First-principles data

Hf at the Al position next to Mg at the Al position in alpha-Al<sub>2</sub>O<sub>3</sub> (space group R-3c) (charge -1, spin 1/2, about C3 symmetry, nucleus: O with 4 Al at 1.86 to 1.98 Å, 3.37 Å from the atom with the most spin, mean of 3 alike) was studied in PBEsol on HSE06 geometries, where its Fermi contact hyperfine coupling a<sub>iso</sub> of ¹⁷O equals -35.1 MHz, its ¹⁷O dipolar hyperfine coupling T (A∥ = a<sub>iso</sub> + 2T) equals -1.31 MHz, its ¹⁷O nuclear quadrupole coupling e²Qq/h equals 2.12 MHz and its net spin within the atom's Voronoi cell equals 0.030 electrons.